Simulation summary

* beta-FeP4(131), top layer P, then P and Fe, from the bulk band edges: r2SCAN meta-GGA ionization energy 5.5 eV
* Ca2BiO6As(130) (Cmc2_1), top layer CaO, then O, from the bulk band edges: r2SCAN meta-GGA ionization energy 5.6 eV
* La5Si3O13(10-10) (P6_3/m), top layer 2 O, then SiO, from the bulk band edges: r2SCAN meta-GGA ionization energy 3.8 eV
* Y2OS2(100) (P2_1/c), top layer S, then Y, from the bulk band edges: r2SCAN meta-GGA ionization energy 5.3 eV
* PdAgF6(01-1) (P-1), top layer F, then F and F, from the bulk band edges: HSE06 hybrid DFT ionization energy 9.4 eV
* TiO(SO4)·H2O(010) (P2_12_12_1), top layer O, then Ti, O, O, O, OSH2, O, O, OSH2, O, O, O, Ti, O, O, Ti, O, O, O and OSH2, from the bulk band edges: HSE06 hybrid DFT ionization energy 9.7 eV
* ZnSrSbF(100) (P4/nmm), top layer ZnSrSbF, then ZnSrSbF, from the bulk band edges: HSE06 hybrid DFT ionization energy 3.5 eV
* MoBaOF4(010) (Pbcm), top layer 3 F, then Ba, from the bulk band edges: r2SCAN+U ionization energy 4.8 eV
* CaB2C2(101) (I4/mcm), top layer B, then C, from the bulk band edges: r2SCAN meta-GGA ionization energy 4.4 eV
* C5H16Cl2MgO9P2(1-10) (P-1), top layer H (out of H2O3), then 2 H (out of H3Cl), H (out of HO), C (out of CHP2O), H (out of H2O), C (out of CH), 2 H (out of H2O2), C (out of CH), H (out of 3 H), CO, 2 H (out of 3 H), H (out of CH), 2 O (out of H2O2), H (out of CH), HO (out of H2O), HP2O (out of CHP2O), HOCl (out of H4OCl), HO3 (out of H2O3) and CCl, from the bulk band edges: r2SCAN+rVV10 ionization energy 6.4 eV
* VFe3Zn2O8(100) (C2/m), top layer FeVO4, then Zn, from the bulk band edges: r2SCAN+U ionization energy 5.2 eV
* AsTeS2(010) (P1), top layer S, then Te, from the bulk band edges: r2SCAN+rVV10 ionization energy 5.0 eV